First-principles data

With ωB97M-V/SMD//B3LYP-D4, we obtain for the aqueous cleavage of the In-O bond of InF2(H2O)-OIn(OH)2(H2O) (a cluster model of In2O3) by acid hydrolysis with H3O⁺ (3 further explicit waters, etchant at 1 mol/L, hydrolysis) (remark: this method missed its lab check; the metal has fewer neighbors than in many solids, so may react far more easily than its film; the metal may hold too few waters; ωB97M-V's barriers on metals are below measured ones; forms with a further bridge, which can be much lower, were left out) a gas-phase electronic contribution to the activation free energy at 25 °C of 73.7 kJ/mol, a continuum solvation term of the activation Gibbs energy ΔG‡ at 25 °C of -22.6 kJ/mol, a zero-point correction to the Gibbs free energy barrier at 25 °C of -1.1 kJ/mol, a thermal enthalpy component of the free energy barrier at 25 °C of -3.9 kJ/mol and a −TΔ‡S (25 °C) of 7.2 kJ/mol. Calculations on the aqueous reaction in which H2O2 oxidizes the germanium cluster model GeH(GeH3)(OH)-H at its Ge–H bond (single-step oxidation in 1 M etchant, 3 extra water molecules treated explicitly) with ωB97M-V/SMD//B3LYP-D4 (remark: this method missed its lab check; B3LYP-D4 and ωB97M-V disagree, so the saddle may be misplaced; probably too high, as this functional overestimates saddles with a long O-O bond; ωB97M-V's barriers for Ge and SiGe are far above those from measured etch rates) yield a gas-phase electronic contribution to the activation free energy at 25 °C of 67.4 kJ/mol, a continuum solvation term of the activation Gibbs energy ΔG‡ at 25 °C of 45.1 kJ/mol, a zero-point correction to the Gibbs free energy barrier at 25 °C of -3.8 kJ/mol, a thermal enthalpy component of the free energy barrier at 25 °C of -0.4 kJ/mol and a −TΔ‡S (25 °C) of 51.4 kJ/mol. Calculations on the aqueous cleavage of the Si-O bond of Si(CH3)2(OH)-OSi(OH)3 (a cluster model of a low-k organosilicate) by acid hydrolysis with H3O⁺ (3 further explicit waters, etchant at 1 mol/L, associative path) with ωB97M-V/SMD//B3LYP-D4 (remark: this method missed its lab check; probably too high, as the hydronium must stay beside the bond) yield a gas-phase electronic contribution to the activation free energy at 25 °C of 11.3 kJ/mol, a continuum solvation term of the activation Gibbs energy ΔG‡ at 25 °C of 10.6 kJ/mol, a zero-point correction to the Gibbs free energy barrier at 25 °C of 14.3 kJ/mol, a thermal enthalpy component of the free energy barrier at 25 °C of -3.7 kJ/mol and a −TΔ‡S (25 °C) of 62.6 kJ/mol. Calculations on the hydrolysis of the Si–C bond of Si(CH3)3-CH3 (a low-k organosilicate cluster model) in aqueous solution (3 further explicit waters, in pure water, dissociative path) with ωB97M-V/SMD//B3LYP-D4 (remark: this method missed its lab check) yield a gas-phase electronic contribution to the activation free energy at 25 °C of 297.2 kJ/mol, a continuum solvation term of the activation Gibbs energy ΔG‡ at 25 °C of -106.8 kJ/mol, a zero-point correction to the Gibbs free energy barrier at 25 °C of -9.5 kJ/mol, a thermal enthalpy component of the free energy barrier at 25 °C of 3.3 kJ/mol and a −TΔ‡S (25 °C) of 32.7 kJ/mol. With ωB97M-V/SMD//B3LYP-D4, we obtain for Si-Si bond oxidation by HOCl in water (silicon cluster model Si(SiH3)F2-SiH3) (stepwise oxidation mechanism, 3 additional explicit waters, etchant concentration 1 mol/L) (remark: this method missed its lab check) a gas-phase electronic contribution to the activation free energy at 25 °C of 65.5 kJ/mol, a continuum solvation term of the activation Gibbs energy ΔG‡ at 25 °C of -60.4 kJ/mol, a zero-point correction to the Gibbs free energy barrier at 25 °C of 3.6 kJ/mol, a thermal enthalpy component of the free energy barrier at 25 °C of -1.2 kJ/mol and a −TΔ‡S (25 °C) of 55.8 kJ/mol. With ωB97M-V/SMD//B3LYP-D4, we obtain for H3O⁺-assisted hydrolysis of Ga(OH)2(H2O)–AsH2 (a cluster mimicking GaAs) at the Ga–As bond in water (no further explicit waters, etchant at 1 mol/L, hydrolysis) (remark: this method missed its lab check; the metal has fewer neighbors than in many solids, so may react far more easily than its film; the metal may hold too few waters; with so few waters the separated reactants lie too high, so the etchant seems too reactive; ωB97M-V's barriers on metals are below measured ones) a gas-phase electronic contribution to the activation free energy at 25 °C of 154.7 kJ/mol, a continuum solvation term of the activation Gibbs energy ΔG‡ at 25 °C of -58.6 kJ/mol, a zero-point correction to the Gibbs free energy barrier at 25 °C of -16.3 kJ/mol, a thermal enthalpy component of the free energy barrier at 25 °C of 0.2 kJ/mol and a −TΔ‡S (25 °C) of -0.8 kJ/mol. With ωB97M-V/SMD//B3LYP-D4, we obtain for the Si-O bond-breaking step in wet etching of low-k OSG (modeled by the Si(CH3)2(OH)-OSi(OH)3 cluster) by HF plus H3O⁺ in water (reactants plus 3 explicit H2O, preformed etchant complex conc. 1 M, direct non-adduct route) (remark: this method missed its lab check; a lower path may exist) a gas-phase electronic contribution to the activation free energy at 25 °C of -15.1 kJ/mol, a continuum solvation term of the activation Gibbs energy ΔG‡ at 25 °C of 26.3 kJ/mol, a zero-point correction to the Gibbs free energy barrier at 25 °C of 9.3 kJ/mol, a thermal enthalpy component of the free energy barrier at 25 °C of -2.0 kJ/mol and a −TΔ‡S (25 °C) of 58.7 kJ/mol. Calculations on the aqueous cleavage of the Si-O bond of Si(CH(CH3)2)(OH)2-OSiH3 (a cluster model of a low-k film or a silane's monolayer) by HF (microsolvated by 3 extra waters, 1 mol/L etchant, associative route) with ωB97M-V/SMD//B3LYP-D4 (remark: this method missed its lab check) yield a gas-phase electronic contribution to the activation free energy at 25 °C of 14.3 kJ/mol, a continuum solvation term of the activation Gibbs energy ΔG‡ at 25 °C of -13.0 kJ/mol, a zero-point correction to the Gibbs free energy barrier at 25 °C of 10.1 kJ/mol, a thermal enthalpy component of the free energy barrier at 25 °C of -1.8 kJ/mol and a −TΔ‡S (25 °C) of 56.0 kJ/mol. With ωB97M-V/SMD//B3LYP-D4, we obtain for W–O bond cleavage in WO2(OH)-OWO2OH (a cluster model of WO3) by HCl in aqueous solution (1 M pre-complexed etchant, +3 explicit H2O, new metal-ligand bond forms first) (remark: this method missed its lab check; rough, as its top isn't a saddle; the metal has fewer neighbors than in many solids, so may react far more easily than its film; the metal may hold too few waters; ωB97M-V's barriers on metals are below measured ones; forms with a further bridge, which can be much lower, were left out) a gas-phase electronic contribution to the activation free energy at 25 °C of 0.1 kJ/mol, a continuum solvation term of the activation Gibbs energy ΔG‡ at 25 °C of 67.9 kJ/mol, a zero-point correction to the Gibbs free energy barrier at 25 °C of -8.0 kJ/mol, a thermal enthalpy component of the free energy barrier at 25 °C of -0.3 kJ/mol and a −TΔ‡S (25 °C) of -2.9 kJ/mol. With ωB97M-V/SMD//B3LYP-D4, we obtain for the aqueous cleavage of the Sn-O bond of Sn(OH)3-OSn(OH)2CH3 (a cluster model of a tin-oxo resist) by water (hydrolyzed in pure water, 3 more waters included explicitly) (remark: this method missed its lab check; the metal has fewer neighbors than in many solids, so may react far more easily than its film; the metal may hold too few waters; ωB97M-V's barriers on metals are below measured ones; forms with a further bridge, which can be much lower, were left out) a gas-phase electronic contribution to the activation free energy at 25 °C of 29.1 kJ/mol, a continuum solvation term of the activation Gibbs energy ΔG‡ at 25 °C of 10.4 kJ/mol, a zero-point correction to the Gibbs free energy barrier at 25 °C of -0.2 kJ/mol, a thermal enthalpy component of the free energy barrier at 25 °C of -2.0 kJ/mol and a −TΔ‡S (25 °C) of 3.5 kJ/mol. Calculations on Si–N bond cleavage by H2O, aided by H2PO4⁻(aq), in the Si(OH)3-NH2 cluster model of silicon nitride (microsolvated by 3 extra waters, 1 mol/L etchant, associative route) with ωB97M-V/SMD//B3LYP-D4 (remark: this method missed its lab check; ωB97M-V's Si-N barriers are far below those from measured etch rates) yield a gas-phase electronic contribution to the activation free energy at 25 °C of -4.0 kJ/mol, a continuum solvation term of the activation Gibbs energy ΔG‡ at 25 °C of -32.9 kJ/mol, a zero-point correction to the Gibbs free energy barrier at 25 °C of 7.2 kJ/mol, a thermal enthalpy component of the free energy barrier at 25 °C of -2.6 kJ/mol and a −TΔ‡S (25 °C) of 55.2 kJ/mol. With ωB97M-V/SMD//B3LYP-D4, we obtain for hydrolytic Si–O bond cleavage in the hafnium silicate cluster Si(OH)3-OHf(OH)3 with aqueous H3O⁺ as the acid (microsolvated by 3 extra waters, 1 mol/L etchant, associative route) (remark: this method missed its lab check; the metal has fewer neighbors than in many solids, so may react far more easily than its film; the metal may hold too few waters; forms with a further bridge, which can be much lower, were left out) a gas-phase electronic contribution to the activation free energy at 25 °C of 70.9 kJ/mol, a continuum solvation term of the activation Gibbs energy ΔG‡ at 25 °C of 2.2 kJ/mol, a zero-point correction to the Gibbs free energy barrier at 25 °C of -1.7 kJ/mol, a thermal enthalpy component of the free energy barrier at 25 °C of -3.3 kJ/mol and a −TΔ‡S (25 °C) of 6.9 kJ/mol. Calculations on Si-Ge bond rupture by the HF2⁻ anion in aqueous media for the native-oxide-capped SiGe cluster model Si(OSiH3)(GeH3)2-GeH3 (microsolvated by 3 extra waters, 1 mol/L etchant, associative route) with ωB97M-V/SMD//B3LYP-D4 (remark: this method missed its lab check; rough, as its top isn't a saddle; ωB97M-V's barriers for Ge and SiGe are far above those from measured etch rates) yield a gas-phase electronic contribution to the activation free energy at 25 °C of -71.1 kJ/mol, a continuum solvation term of the activation Gibbs energy ΔG‡ at 25 °C of 62.8 kJ/mol, a zero-point correction to the Gibbs free energy barrier at 25 °C of 6.5 kJ/mol, a thermal enthalpy component of the free energy barrier at 25 °C of -0.4 kJ/mol and a −TΔ‡S (25 °C) of 57.8 kJ/mol. Calculations on the aqueous cleavage of the Si-O bond of Si(OH)2-O in the ring Si(OH)2O(SiH2O)4 (a cluster model of SiO2) by acid hydrolysis with H3O⁺ (microsolvated by 3 extra waters, 1 mol/L etchant, associative route) with ωB97M-V/SMD//B3LYP-D4 (remark: this method missed its lab check; probably too high, as the hydronium must stay beside the bond) yield a gas-phase electronic contribution to the activation free energy at 25 °C of -13.6 kJ/mol, a continuum solvation term of the activation Gibbs energy ΔG‡ at 25 °C of 30.3 kJ/mol, a zero-point correction to the Gibbs free energy barrier at 25 °C of 7.0 kJ/mol, a thermal enthalpy component of the free energy barrier at 25 °C of -5.9 kJ/mol and a −TΔ‡S (25 °C) of 69.5 kJ/mol. Calculations on H2O2-mediated Ge–O bond scission in the GeO2 model cluster Ge(OGeH3)(OH)2-OGeH3 in water without cleavage of the etchant's O–O bond (microsolvated by 3 extra waters, 1 mol/L etchant, associative route) with ωB97M-V/SMD//B3LYP-D4 (remark: this method missed its lab check; a lower path may exist) yield a gas-phase electronic contribution to the activation free energy at 25 °C of -26.3 kJ/mol, a continuum solvation term of the activation Gibbs energy ΔG‡ at 25 °C of 37.9 kJ/mol, a zero-point correction to the Gibbs free energy barrier at 25 °C of 1.6 kJ/mol, a thermal enthalpy component of the free energy barrier at 25 °C of -6.6 kJ/mol and a −TΔ‡S (25 °C) of 69.5 kJ/mol. Calculations on bond-breaking attack by aqueous F⁻ on the Si–O bond of the Zr-silicate model cluster Si(OH)3–OZr(OH)3 (microsolvated by 3 extra waters, 1 mol/L etchant, associative route) with ωB97M-V/SMD//B3LYP-D4 (remark: this method missed its lab check; the metal has fewer neighbors than in many solids, so may react far more easily than its film; the metal may hold too few waters; forms with a further bridge, which can be much lower, were left out) yield a gas-phase electronic contribution to the activation free energy at 25 °C of 30.7 kJ/mol, a continuum solvation term of the activation Gibbs energy ΔG‡ at 25 °C of 25.8 kJ/mol, a zero-point correction to the Gibbs free energy barrier at 25 °C of 6.1 kJ/mol, a thermal enthalpy component of the free energy barrier at 25 °C of -4.1 kJ/mol and a −TΔ‡S (25 °C) of 9.6 kJ/mol. With ωB97M-V/SMD//B3LYP-D4, we obtain for the aqueous cleavage of the Si-H bond of SiH(SiH3)2-H (a cluster model of silicon) by water (helped by F⁻) (microsolvated by 3 extra waters, 1 mol/L etchant, associative route) (remark: this method missed its lab check) a gas-phase electronic contribution to the activation free energy at 25 °C of 51.8 kJ/mol, a continuum solvation term of the activation Gibbs energy ΔG‡ at 25 °C of 21.2 kJ/mol, a zero-point correction to the Gibbs free energy barrier at 25 °C of -11.9 kJ/mol, a thermal enthalpy component of the free energy barrier at 25 °C of -2.6 kJ/mol and a −TΔ‡S (25 °C) of 57.0 kJ/mol. Calculations on the Si-O bond-breaking step in wet etching of low-k OSG (modeled by the Si(OSiH3)2(CH3)-OSiH3 cluster) by H3PO4 plus H3O⁺ in water (reactants plus 3 explicit H2O, preformed etchant complex conc. 1 M, direct non-adduct route) with ωB97M-V/SMD//B3LYP-D4 (remark: this method missed its lab check) yield a gas-phase electronic contribution to the activation free energy at 25 °C of 0.8 kJ/mol, a continuum solvation term of the activation Gibbs energy ΔG‡ at 25 °C of 11.7 kJ/mol, a zero-point correction to the Gibbs free energy barrier at 25 °C of -1.7 kJ/mol, a thermal enthalpy component of the free energy barrier at 25 °C of -0.5 kJ/mol and a −TΔ‡S (25 °C) of 60.6 kJ/mol. With ωB97M-V/SMD//B3LYP-D4, we obtain for the aqueous cleavage of the Ga-As bond of Ga(OH)2(H2O)-AsH2 (a cluster model of GaAs) by OH⁻ (4 further explicit waters, etchant at 1 mol/L, hydrolysis) (remark: this method missed its lab check; rough, as its top isn't a saddle; the metal has fewer neighbors than in many solids, so may react far more easily than its film; the metal may hold too few waters; ωB97M-V's barriers on metals are below measured ones) a gas-phase electronic contribution to the activation free energy at 25 °C of 133.4 kJ/mol, a continuum solvation term of the activation Gibbs energy ΔG‡ at 25 °C of -35.6 kJ/mol, a zero-point correction to the Gibbs free energy barrier at 25 °C of -9.8 kJ/mol, a thermal enthalpy component of the free energy barrier at 25 °C of 1.9 kJ/mol and a −TΔ‡S (25 °C) of -7.5 kJ/mol. Calculations on the reaction of Si(OH)3-NH2 (Si3N4 cluster model) with two HF in water to break the Si–N bond (3 extra explicit H2O, [preassociated etchant] = 1 M, associative mechanism) with ωB97M-V/SMD//B3LYP-D4 (remark: this method missed its lab check; ωB97M-V's Si-N barriers are far below those from measured etch rates) yield a gas-phase electronic contribution to the activation free energy at 25 °C of 42.7 kJ/mol, a continuum solvation term of the activation Gibbs energy ΔG‡ at 25 °C of -7.1 kJ/mol, a zero-point correction to the Gibbs free energy barrier at 25 °C of -14.5 kJ/mol, a thermal enthalpy component of the free energy barrier at 25 °C of 3.9 kJ/mol and a −TΔ‡S (25 °C) of -8.7 kJ/mol. With ωB97M-V/SMD//B3LYP-D4, we obtain for the cleavage of the Si-Si bond in the silicon model cluster Si(SiH3)(OH)2-SiH3 by HF assisted by a second HF in water (3 extra explicit H2O, [preassociated etchant] = 1 M, associative mechanism) (remark: this method missed its lab check) a gas-phase electronic contribution to the activation free energy at 25 °C of 25.8 kJ/mol, a continuum solvation term of the activation Gibbs energy ΔG‡ at 25 °C of -9.8 kJ/mol, a zero-point correction to the Gibbs free energy barrier at 25 °C of 5.2 kJ/mol, a thermal enthalpy component of the free energy barrier at 25 °C of -1.6 kJ/mol and a −TΔ‡S (25 °C) of 55.0 kJ/mol. With ωB97M-V/SMD//B3LYP-D4, we obtain for the wet-etch step in which aqueous F⁻ breaks the In-O bond of the In2O3 cluster model In(OH)2(H2O)-OIn(OH)2(H2O) (3 additional explicit water molecules, 1 M etchant, pathway in which the metal first binds the incoming group) (remark: this method missed its lab check; the metal has fewer neighbors than in many solids, so may react far more easily than its film; the metal may hold too few waters; ωB97M-V's barriers on metals are below measured ones; forms with a further bridge, which can be much lower, were left out) a gas-phase electronic contribution to the activation free energy at 25 °C of 57.3 kJ/mol, a continuum solvation term of the activation Gibbs energy ΔG‡ at 25 °C of -17.1 kJ/mol, a zero-point correction to the Gibbs free energy barrier at 25 °C of -8.0 kJ/mol, a thermal enthalpy component of the free energy barrier at 25 °C of 0.0 kJ/mol and a −TΔ‡S (25 °C) of -1.2 kJ/mol. With ωB97M-V/SMD//B3LYP-D4, we obtain for the Ge-Ge bond-breaking step in germanium etching by aqueous F⁻ (cluster model GeHF2-GeH3) (microsolvated by 3 extra waters, 1 mol/L etchant, associative route) (remark: this method missed its lab check; B3LYP-D4 and ωB97M-V disagree, so the saddle may be misplaced; ωB97M-V's barriers for Ge and SiGe are far above those from measured etch rates) a gas-phase electronic contribution to the activation free energy at 25 °C of 21.9 kJ/mol, a continuum solvation term of the activation Gibbs energy ΔG‡ at 25 °C of 40.6 kJ/mol, a zero-point correction to the Gibbs free energy barrier at 25 °C of 6.0 kJ/mol, a thermal enthalpy component of the free energy barrier at 25 °C of -1.8 kJ/mol and a −TΔ‡S (25 °C) of 58.9 kJ/mol. With ωB97M-V/SMD//B3LYP-D4, we obtain for the aqueous cleavage of the Ge-Ge bond of Ge(GeH3)(OH)2-GeH3 (a cluster model of germanium) by acid hydrolysis with H3O⁺ (3 further explicit waters, etchant at 1 mol/L, direct path with no adduct) (remark: this method missed its lab check; probably too high, as the hydronium must stay beside the bond; ωB97M-V's barriers for Ge and SiGe are far above those from measured etch rates) a gas-phase electronic contribution to the activation free energy at 25 °C of 125.0 kJ/mol, a continuum solvation term of the activation Gibbs energy ΔG‡ at 25 °C of -19.9 kJ/mol, a zero-point correction to the Gibbs free energy barrier at 25 °C of 8.7 kJ/mol, a thermal enthalpy component of the free energy barrier at 25 °C of -6.4 kJ/mol and a −TΔ‡S (25 °C) of 67.5 kJ/mol. With ωB97M-V/SMD//B3LYP-D4, we obtain for the aqueous cleavage of the Ge-O bond of Ge(OH)2F-OSiH3 (a cluster model of SiGe's oxide) by water (3 further explicit waters, in pure water, associative path) (remark: this method missed its lab check) a gas-phase electronic contribution to the activation free energy at 25 °C of 25.6 kJ/mol, a continuum solvation term of the activation Gibbs energy ΔG‡ at 25 °C of 2.8 kJ/mol, a zero-point correction to the Gibbs free energy barrier at 25 °C of -2.7 kJ/mol, a thermal enthalpy component of the free energy barrier at 25 °C of -2.2 kJ/mol and a −TΔ‡S (25 °C) of 4.4 kJ/mol. Calculations on the aqueous cleavage of the Ge-Ge bond of GeH2(GeH3)-GeH3 (a cluster model of germanium) by NH3 (3 further explicit waters, etchant at 1 mol/L, direct path with no adduct) with ωB97M-V/SMD//B3LYP-D4 (remark: this method missed its lab check; ωB97M-V's barriers for Ge and SiGe are far above those from measured etch rates) yield a gas-phase electronic contribution to the activation free energy at 25 °C of 169.9 kJ/mol, a continuum solvation term of the activation Gibbs energy ΔG‡ at 25 °C of -62.4 kJ/mol, a zero-point correction to the Gibbs free energy barrier at 25 °C of -5.8 kJ/mol, a thermal enthalpy component of the free energy barrier at 25 °C of -1.0 kJ/mol and a −TΔ‡S (25 °C) of 53.7 kJ/mol. With ωB97M-V/SMD//B3LYP-D4, we obtain for the aqueous cleavage of the Si-O bond of Si(OSiH3)3-OH (a cluster model of SiO2) by HCl (3 further explicit waters, etchant at 1 mol/L, its parts already together, direct path with no adduct) (remark: this method missed its lab check) a gas-phase electronic contribution to the activation free energy at 25 °C of -61.8 kJ/mol, a continuum solvation term of the activation Gibbs energy ΔG‡ at 25 °C of 84.3 kJ/mol, a zero-point correction to the Gibbs free energy barrier at 25 °C of 4.8 kJ/mol, a thermal enthalpy component of the free energy barrier at 25 °C of 6.1 kJ/mol and a −TΔ‡S (25 °C) of 43.8 kJ/mol. Calculations on Si–Si scission by aqueous N(CH3)4⁺/OH⁻ in Si(SiH3)2(OH)-SiH3 (Si cluster model) (3 extra explicit H2O, [preassociated etchant] = 1 M, associative mechanism) with ωB97M-V/SMD//B3LYP-D4 (remark: this method missed its lab check) yield a gas-phase electronic contribution to the activation free energy at 25 °C of 61.0 kJ/mol, a continuum solvation term of the activation Gibbs energy ΔG‡ at 25 °C of -16.1 kJ/mol, a zero-point correction to the Gibbs free energy barrier at 25 °C of -0.8 kJ/mol, a thermal enthalpy component of the free energy barrier at 25 °C of -5.5 kJ/mol and a −TΔ‡S (25 °C) of 11.9 kJ/mol. Calculations on the cleavage of the Si-O bond in Si(SiH3)3-OH (Si cluster model) by aqueous HF (microsolvated by 3 extra waters, 1 mol/L etchant, associative route) with ωB97M-V/SMD//B3LYP-D4 (remark: this method missed its lab check) yield a gas-phase electronic contribution to the activation free energy at 25 °C of 41.7 kJ/mol, a continuum solvation term of the activation Gibbs energy ΔG‡ at 25 °C of -32.7 kJ/mol, a zero-point correction to the Gibbs free energy barrier at 25 °C of 6.4 kJ/mol, a thermal enthalpy component of the free energy barrier at 25 °C of -2.5 kJ/mol and a −TΔ‡S (25 °C) of 56.3 kJ/mol. Calculations on NH4⁺-assisted cleavage by F⁻ of the Si–O bond in a Si(OH)3-OSi(OH)3 cluster representing SiO2 in water (3 extra explicit H2O, [preassociated etchant] = 1 M, associative mechanism) with ωB97M-V/SMD//B3LYP-D4 (remark: this method missed its lab check) yield a gas-phase electronic contribution to the activation free energy at 25 °C of 13.3 kJ/mol, a continuum solvation term of the activation Gibbs energy ΔG‡ at 25 °C of -43.6 kJ/mol, a zero-point correction to the Gibbs free energy barrier at 25 °C of 16.1 kJ/mol, a thermal enthalpy component of the free energy barrier at 25 °C of -4.7 kJ/mol and a −TΔ‡S (25 °C) of 65.7 kJ/mol. Calculations on Zr–O bond cleavage in Zr(OH)3-OZr(OH)3 (a cluster model of ZrO2) by HF in aqueous solution (3 additional explicit water molecules, 1 M etchant, pathway in which the metal first binds the incoming group) with ωB97M-V/SMD//B3LYP-D4 (remark: this method missed its lab check; the metal has fewer neighbors than in many solids, so may react far more easily than its film; the metal may hold too few waters; ωB97M-V's barriers on metals are below measured ones; forms with a further bridge, which can be much lower, were left out) yield a gas-phase electronic contribution to the activation free energy at 25 °C of 57.3 kJ/mol, a continuum solvation term of the activation Gibbs energy ΔG‡ at 25 °C of -10.4 kJ/mol, a zero-point correction to the Gibbs free energy barrier at 25 °C of 3.4 kJ/mol, a thermal enthalpy component of the free energy barrier at 25 °C of -4.6 kJ/mol and a −TΔ‡S (25 °C) of 9.4 kJ/mol. Calculations on the aqueous cleavage of the Si-O bond of Si(OSiH3)2F-OSiH3 (a cluster model of SiO2) by OH⁻ (3 further explicit waters, etchant at 1 mol/L, associative path) with ωB97M-V/SMD//B3LYP-D4 (remark: this method missed its lab check) yield a gas-phase electronic contribution to the activation free energy at 25 °C of 39.3 kJ/mol, a continuum solvation term of the activation Gibbs energy ΔG‡ at 25 °C of 12.8 kJ/mol, a zero-point correction to the Gibbs free energy barrier at 25 °C of -3.0 kJ/mol, a thermal enthalpy component of the free energy barrier at 25 °C of -2.1 kJ/mol and a −TΔ‡S (25 °C) of 3.3 kJ/mol.